Task: estimate the LDA result for GaN (space group P4<sub>2</sub>/mnm) (remark: doubtful: it includes the strain energy of another functional's geometry).
Answer: energy relative to wurtzite 62.46 meV atom⁻¹